Compound & Space group & Case & Theory & Remark & ΔE_f [eV/atom] \\
\hline
orthorhombic Sr₃SeTe₂ & Immm, no. 71 & - & mBEEF & doubtful: it includes the strain energy of another functional's geometry & -2.05 \\
Ni2AuSn4 & R-3m & - & r2SCAN & - & -0.18 \\
monoclinic SrLa₃Ag₂Zn₂ & Cm, no. 8 & - & PET-MAD-S 1.6 (machine-learned potential) & - & -0.28 \\
Hg2SnGeAs2P2 & C2 & - & MACE-MPA-0+D3(BJ) (machine-learned potential) & - & 0.07 \\
Cs4Au2Cu2TeSe2S & P1 & - & HSE06 & - & -0.85 \\
cubic ordered Sn₀.₃₇₅Ge₀.₆₂₅ & P4̄3m, no. 215 & - & PBEsol & - & 0.04 \\
trigonal Ni₂Al₂Se₅ & P3̄m1, no. 164 & sheet, 1 layer & LDA & not the ground state; doubtful: it includes the strain energy of another functional's geometry & -0.51 \\
orthorhombic ordered K₀.₅Na₀.₅C & Pnma, no. 62 & - & HSE06 & - & 0.19 \\
monoclinic Sr₂Sc₄SO₇ & C2/m, no. 12 & - & rMS-RPBEl & doubtful: it includes the strain energy of another functional's geometry & -3.01 \\
monoclinic TiCr₂Te₂S₄ & Cm, no. 8 & - & PET-OMat-S (machine-learned potential) & doubtful: it includes the strain energy of another functional's geometry & -0.68 \\
tetragonal ordered Sn₀.₂₅Ge₀.₅Si₀.₂₅C & I4̄, no. 82 & - & HSE06 & - & 0.34 \\
orthorhombic CuNi₃O₄ & Fmmm, no. 69 & - & HSE06 & - & -1.00 \\